{"formula": "zinc-blende BP", "sg": "F-43m", "case": "C on B's site, neutral, 1 unpaired electron", "xc": "r2SCAN", "remark": "sensitive to a small gap between the defect's levels", "k_stretch(C–P) for the 4 nearest P atoms [eV/Å²]": 5.3}
{"formula": "beta-Si3N4", "sg": "P6_3/m, no. 176", "case": "substitutional O on the N site next to an O interstitial defect, charge 0, spin 1/2, on the N site with 3 Si at a mean 1.73 Å, about Cs symmetry, nucleus: N with 3 Si at 1.71 to 1.74 Å, 2.58 Å from the atom with the most spin", "xc": "r2SCAN on HSE06 geometries", "remark": "in a test radical the isotropic part was over 25% off the all-electron value", "isotropic part of the nitrogen-14 hyperfine tensor [MHz]": 1.75, "¹⁴N anisotropic hyperfine constant b (A∥ = a + 2b) [MHz]": 2.87}
{"formula": "Ru(10-10)/F/Ru(10-10) sandwich (hcp Ru, 6.9 F atoms per nm²)", "case": "stack order bottom → top, close-packed rows ∥", "xc": "LAK + Landauer transport", "remark": "the same calculation in r2SCAN missed its lab check on sharp joins of pure metals; an idealized interface; a lower structure may exist", "area-specific resistance [fΩ m²]": 0.728, "mean electron reflectivity [%]": 50.8, "specific Landauer conductance (per unit area) [×10¹⁵ S/m²]": 0.6975}
{"formula": "Hf0.5Zr0.5O2 in the tetragonal P42/nmc structure with Cr replacing 6.25% of the cations, charge-balanced by vacancies on 1.56% of the O sites", "case": "unstressed, disorder represented by a single Hf15Zr15Cr2O63 quasirandom cell", "xc": "LDA", "remark": "not checked against measurements; the tetragonal cell is distorted, and is tetragonal only on average", "pseudocubic short-axis length [Å]": 5.017, "intermediate pseudo-cubic cell parameter [Å]": 5.033, "max(a_pc, b_pc, c_pc) [Å]": 5.117}
{"formula": "Cl-terminated Si(001)-(2×1) except at the reaction site", "case": "reaction Cl* + H* → HCl(g) (recombinative desorption) at the two atoms of one dimer (Si-Cl and Ge-H), slab model with a 2.36 nm² lateral cell", "xc": "RPBE//r2SCAN+rVV10", "remark": "not checked against measurements", "reaction energy including product desorption [eV]": 1.89, "E_rxn, adsorbed final state, no desorption [eV]": 1.74, "energy cost of desorbing the gaseous product from the surface [eV]": 0.15}
{"formula": "N_O in amorphous In-Ga oxide (In:Ga = 3:1)", "case": "O site, first coordination shell in the undefected structure: 3 In at 2.06, 2.07, 2.10 Å", "xc": "HSE06", "remark": "a learned potential made the glass; not checked against measurements, and a related check on crystals missed; a single hole may be bound too weakly; one site in one model", "E_c − ε(0/+1) [eV]": 0.40, "E_c − ε(-1/0) [eV]": -0.29, "ε(0/+1) − E_v [eV]": 1.85, "ε(-1/0) − E_v [eV]": 2.54}
{"formula": "bare (100)-oriented silicon surface with asymmetric dimers in a primitive (2×2) pattern", "case": "C atom (bonded to 3 F and C) of intact adsorbed CF3COOH, adsorbed at an areal density of 0.85/nm²", "xc": "r2SCAN ΔSCF on r2SCAN+rVV10 geometries", "remark": "at best metastable, as a reacted form is lower; less sure, as electrons probably drifted into a level that the hole pulls down", "binding energy E_b of the carbon 1s level with respect to the vacuum level of the surface without adsorbates (calibrated to one measured line) [eV]": 296.75}
{"formula": "Ag-doped m-ZrO2 (P21/c), 6.25 cat% Ag, with 4.69% compensating O vacancies", "case": "unstressed, disorder represented by a single Zr30Ag2O61 quasirandom cell", "xc": "LDA", "remark": "not checked against measurements", "mean optical dielectric constant": 5.30}
{"formula": "freestanding (011)-oriented HfO2 thin film 8 cation layers thick, cut from the ferroelectric orthorhombic Pca2_1 phase", "case": "polar axis along c, 1×2 cell, F⁻ adsorption on the positive face and F-for-O substitution on the negative face, 3 of each per 74 Å² cell", "xc": "r2SCAN on r2SCAN+rVV10 geometries", "remark": "not checked against measurements; includes the effect of the field from its faces' net charge; it may have no barrier to the lower form; rough, as the bare film leaves this phase; only metastable", "energy change relative to the clean slab per surface charge pair added, with HF uptake and H2O release (negative if favourable) [eV]": -2.199}
{"formula": "non-crystalline SiO2 carrying 4.1 OH per nm² of surface", "case": "Hf atom (in a molecule with no bond to the surface; bonded to 3 N and 5 C) of intact adsorbed HfCp(NMe2)3, adsorbed at an areal density of 0.69/nm²", "xc": "r2SCAN ΔSCF on r2SCAN+rVV10 geometries", "remark": "not checked against measurements; one small patch, and a learned potential made the glass; the surface is metastable, as it has a lower form; at best metastable, as a reacted form is lower; less sure for a transition metal in a compound", "Hf 4f7/2 XPS chemical shift relative to hafnium bonded to 3 N and 5 C in gaseous cyclopentadienyl tris(dimethylamino)hafnium [eV]": 0.89, "initial-state part of the Hf 4f7/2 shift (relative to Hf bonded to 3 N and 5 C in gaseous HfCp(NMe2)3) [eV]": 1.44, "final-state (screening) part of the Hf 4f7/2 shift (relative to Hf bonded to 3 N and 5 C in gaseous HfCp(NMe2)3) [eV]": -0.55}
{"formula": "gaseous TeBr", "case": "name: tellurium monobromide", "xc": "B2GP-PLYP-D3(BJ)//ωB97X-D3(BJ)", "remark": "not checked against measurements", "vertical ionisation energy (VIE) [eV]": 8.64, "adiabatic ionization energy [eV]": 8.63, "vertical EA [eV]": 2.14, "electron affinity E(optimized neutral) − E(optimized anion) [eV]": 2.28, "E(neutral) − E(anion) at the anion's equilibrium geometry [eV]": 2.31}
{"formula": "gas-phase dissociative ionization e⁻ + Ti(NH2)2(NMe2)2 → Ti(NH2)(NMe2)2⁺ + NH2 + 2 e⁻", "xc": "ωB97M-V//ωB97X-D3(BJ)", "remark": "not checked against measurements", "0 K thermochemical threshold energy [eV]": 9.60}